DFT results

When TaSnTe4 (space group P2/m) is calculated with PBE+D3(BJ), the cell volume per atom is 29.2 A^3/atom. When CoNiRu (space group Imm2) is calculated with PBEsol, the cell volume per atom is 11.2 A^3/atom. When Pt4NiPdSi3 (space group Pm) is calculated with AM05, the cell volume per atom is 13.6 A^3/atom. We ran PBEsol on SnCd2Se2Te (space group P3m1) and found that its cell volume per atom is 24.9 A^3/atom. We ran PET-OMat-S (machine-learned potential) on Ta5W3 (space group Im-3m) and found that its cell volume per atom is 17.4 A^3/atom. When AgTeSe2 (space group I4/mmm) is calculated with PBE, the cell volume per atom is 24.0 A^3/atom. When ordered W0.5Mo0.5O2 (space group Cm) is calculated with PET-OMAD-S+D3(BJ) (machine-learned potential), the cell volume per atom is 11.2 A^3/atom. When rocksalt lutetium bismuthide is calculated with vdW-DF-cx, the cell volume per atom is 29.1 A^3/atom.